We ran r2SCAN+rVV10 on Cs2 S5 Th2 (#64) and found that its nearest neighbours (Th–S) is 2.76 Å and its nearest neighbours (Cs–S) is 3.49 Å.
We ran r²SCAN on Sc4Co2CuGa (R-3m) and found that its nearest neighbours (Sc–Cu) is 2.75 Å, its nearest neighbours (Sc–Co) is 2.77 Å and its nearest neighbours (Sc–Ga) is 2.81 Å.
We ran r²SCAN on Ba4 Cu1 Si20 Zn2 (#40) and found that its nearest neighbours (Cu–Si) is 2.36 Å, its nearest neighbours (Si–Si) is 2.37 Å, its nearest neighbours (Zn–Si) is 2.45 Å and its nearest neighbours (Ba–Si) is 3.30 Å.
We ran r2SCAN+U on Ca2 Na3 O6 Pu1 (#12) and found that its nearest neighbours (Pu–O) is 2.14 Å, its nearest neighbours (Ca–O) is 2.35 Å and its nearest neighbours (Na–O) is 2.44 Å.
We ran r²SCAN on Li4PaO5 (I4/m) and found that its nearest neighbours (Li–O) is 2.02 Å and its nearest neighbours (Pa–O) is 2.09 Å.
We ran r2SCAN+rVV10 on CePrH2Cl4 (P-6m2) and found that its nearest neighbours (Ce–H) is 2.29 Å, its nearest neighbours (Pr–H) is 2.29 Å, its nearest neighbours (Ce–Cl) is 2.89 Å and its nearest neighbours (Pr–Cl) is 2.90 Å.
When F12 Rb6 Zr1 (#148) is calculated with r²SCAN, the nearest neighbours (Zr–F) is 2.02 Å, the nearest neighbours (F–F) is 2.38 Å and the nearest neighbours (Rb–F) is 2.73 Å.
When Ca3 S4 Y1 (#47) is calculated with r²SCAN, the nearest neighbours (Y–S) is 2.79 Å and the nearest neighbours (Ca–S) is 2.81 Å.
We ran r2SCAN+rVV10 on Bi1 Mg1 Rb1 Se3 (#11) and found that its nearest neighbours (Mg–Se) is 2.55 Å, its nearest neighbours (Bi–Se) is 2.75 Å and its nearest neighbours (Rb–Se) is 3.45 Å.
We ran r2SCAN+rVV10 on B2 Cl4 I2 (#6) and found that its nearest neighbours (B–Cl) is 1.74 Å and its nearest neighbours (B–I) is 2.12 Å.
When Bi4 Ge1 Sc5 (#87) is calculated with r2SCAN+rVV10, the nearest neighbours (Sc–Ge) is 2.75 Å and the nearest neighbours (Sc–Bi) is 2.96 Å.
When As2 Pd2 Sr1 (#139) is calculated with r²SCAN, the nearest neighbours (Pd–As) is 2.51 Å and the nearest neighbours (Sr–As) is 3.31 Å.
We ran r²SCAN on CoRuSn4 (I422) and found that its nearest neighbours (Co–Ru) is 2.73 Å and its nearest neighbours (Co–Sn) is 2.79 Å.
When C₁₀H₁₄AgNO₆S (#4) is calculated with r2SCAN+rVV10, the nearest neighbours (Ag–O) is 2.23 Å.
We ran r2SCAN+rVV10 on Br1 I1 Se2 (#15) and found that its nearest neighbours (Se–Se) is 2.32 Å, its nearest neighbours (Se–Br) is 2.63 Å and its nearest neighbours (Se–I) is 2.78 Å.
When Nb5 Si6 Ti5 (#38) is calculated with r²SCAN, the nearest neighbours (Ti–Ti) is 2.54 Å, the nearest neighbours (Nb–Si) is 2.58 Å and the nearest neighbours (Ti–Si) is 2.60 Å.
When Ge7 Si9 (#6) is calculated with r²SCAN, the nearest neighbours (Si–Si) is 2.35 Å and the nearest neighbours (Ge–Si) is 2.38 Å.
We ran r²SCAN on Ru4 Ti5 Zr1 (#123) and found that its nearest neighbours (Ti–Ru) is 2.64 Å and its nearest neighbours (Zr–Ti) is 2.99 Å.
We ran r²SCAN on cubic BaRuO₃ and found that its nearest neighbours (Ru–O) is 2.01 Å and its nearest neighbours (Ba–O) is 2.84 Å.
When Ba3 O9 Sn1 Ta2 (#164) is calculated with r²SCAN, the nearest neighbours (Ta–O) is 1.91 Å, the nearest neighbours (Sn–O) is 2.38 Å and the nearest neighbours (Ba–O) is 2.89 Å.
We ran r²SCAN on Ac2 Hf1 N6 P2 (#166) and found that its nearest neighbours (P–N) is 1.62 Å, its nearest neighbours (Hf–N) is 2.15 Å and its nearest neighbours (Ac–N) is 2.87 Å.
We ran r²SCAN on Mn1 Se3 Ti1 (#12) and found that its nearest neighbours (Ti–Se) is 2.56 Å and its nearest neighbours (Mn–Se) is 2.61 Å.
We ran r2SCAN+rVV10 on Ag8 Br6 Te1 (#148) and found that its nearest neighbours (Ag–Br) is 2.69 Å and its nearest neighbours (Ag–Te) is 2.86 Å.
We ran r²SCAN on Mo2CrIr5 (Amm2) and found that its nearest neighbours (Cr–Ir) is 2.66 Å, its nearest neighbours (Mo–Ir) is 2.68 Å and its nearest neighbours (Ir–Ir) is 2.69 Å.